Calculated properties

Task: estimate the r2SCAN+rVV10 result for orthorhombic ThTaN3 [Pnma, No. 62].
Answer: net magnetization 0.00 Bohr magnetons per atom